Simulation summary

Within r²SCAN, Nb2VAu2 (I4/mmm) is found to have a shear modulus of 41.2 GPa, a Young's modulus of 115 GPa, a Poisson ratio of 0.40, a density of 12.5 g/cm³, a hydrostatic bulk modulus of 189 GPa and a universal anisotropy index of 0.95.
Within r²SCAN+U+rVV10, NiSn2F6 (P-3) is found to have a shear modulus of 19.8 GPa, a Young's modulus of 49.2 GPa, a Poisson ratio of 0.24, a density of 5.44 g/cm³, a hydrostatic bulk modulus of 28.7 GPa and a universal anisotropy index of 1.1.
Nd2AlGe6 (C2/m) was studied in r²SCAN, where its shear modulus equals 45.9 GPa, its Young's modulus equals 115 GPa, its Poisson ratio equals 0.26, its density equals 6.54 g/cm³, its hydrostatic bulk modulus equals 79.3 GPa and its universal anisotropy index equals 0.45.
Within r²SCAN, Cu7Ge3 (C2/m) is found to have a shear modulus of 35.4 GPa, a Young's modulus of 97.5 GPa, a Poisson ratio of 0.38, a density of 8.62 g/cm³, a hydrostatic bulk modulus of 134 GPa and a universal anisotropy index of 0.30.
BiTi4N2S (P-6m2) was studied in r²SCAN, where its shear modulus equals 79.0 GPa, its Young's modulus equals 203 GPa, its Poisson ratio equals 0.29, its density equals 6.96 g/cm³, its hydrostatic bulk modulus equals 156 GPa and its universal anisotropy index equals 0.06.
RuPdPt2 (P4/mmm) was studied in r²SCAN, where its shear modulus equals 103 GPa, its Young's modulus equals 274 GPa, its Poisson ratio equals 0.32, its density equals 16.9 g/cm³, its hydrostatic bulk modulus equals 258 GPa and its universal anisotropy index equals 0.17.
Sr3Pt3Bi4 (I-43d) was studied in r²SCAN+rVV10, where its shear modulus equals 15.6 GPa, its Young's modulus equals 43.3 GPa, its Poisson ratio equals 0.39, its density equals 10.2 g/cm³, its hydrostatic bulk modulus equals 62.8 GPa and its universal anisotropy index equals 0.13.
ScIr2In (P4/mmm) was studied in r²SCAN, where its shear modulus equals 73.9 GPa, its Young's modulus equals 196 GPa, its Poisson ratio equals 0.33, its density equals 13.7 g/cm³, its hydrostatic bulk modulus equals 191 GPa and its universal anisotropy index equals 1.2.